First-principles data

Calculations on BaSrMg2Ag2 (Fmm2) with LDA (remark: doubtful: it includes the strain energy of another functional's geometry) yield a ΔE_mix vs. I4/mmm BaMgAg and I4/mmm SrMgAg of 0.450 meV atom⁻¹.